Simulation summary

compound, symmetry, case, theory, remark, result
β-bismuth tantalate, -, "substitutional Ir on the Ta site (site 1 of 2), 1 in 4", TASK, -, total spin moment per cell 1.998 Bohr magnetons; maximum atom-resolved spin moment 1.112 Bohr magnetons
HP-bismuth oxide, No. 159, "substitutional Ge on the Bi site (3-fold site), 1 in 16", r2SCAN+D3(BJ), -, total spin moment per cell 1 Bohr magnetons; maximum atom-resolved spin moment 0.138 Bohr magnetons
orthorhombic ordered ZnCl1.5Br0.5, No. 25, "substitutional Sb on the Zn site (next to 2 Br and 2 Cl), 1 in 8", mTASK, -, total spin moment per cell 0.997 Bohr magnetons; maximum atom-resolved spin moment 0.425 Bohr magnetons
cubic Sc2FePt, No. 225, "substitutional Al on the Fe site, 1 in 8", HSE06, doubtful, total spin moment per cell 2.855 Bohr magnetons
chalcopyrite magnesium silicon phosphide, -, "substitutional Sc on the Mg site, 1 in 16", DD-r2SCANH, doubtful, total spin moment per cell 1 Bohr magnetons
CuIrS2, P21/m, "Ti substituting for Ir, 1 in 8", r2SCAN, -, total spin moment per cell 1 Bohr magnetons; maximum atom-resolved spin moment 0.796 Bohr magnetons
ramsdellite TiO2, Pnma, "As substituting for O (site 1 of 2), 1 in 16", r2SCAN-L, -, total spin moment per cell 1 Bohr magnetons; maximum atom-resolved spin moment 0.345 Bohr magnetons
delafossite copper gallium oxide, No. 166, "substitutional Na on the Ga site, 7.69% Na", SOGGA, -, total spin moment per cell 1.999 Bohr magnetons; maximum atom-resolved spin moment 0.151 Bohr magnetons
tetragonal SrCuSF, No. 129, "substitutional As on the S site, 1 in 8", r2SCAN, doubtful, total spin moment per cell 0.333 Bohr magnetons; maximum atom-resolved spin moment 0.054 Bohr magnetons
rhombohedral CsCrTe2, No. 166, "neutral Te vacancy, 28-atom cell", LDA, -, total spin moment per cell 23 Bohr magnetons; maximum atom-resolved spin moment 3.951 Bohr magnetons
rhombohedral lanthanum gallate, -, "substitutional P on the O site, 4.17% P", SOGGA11, -, total spin moment per cell 1 Bohr magnetons; maximum atom-resolved spin moment 0.257 Bohr magnetons
tetragonal BaSr2AlO4F, No. 140, "substitutional Bi on the Sr site, 1 in 8", r2SCAN, -, total spin moment per cell 1 Bohr magnetons; maximum atom-resolved spin moment 0.211 Bohr magnetons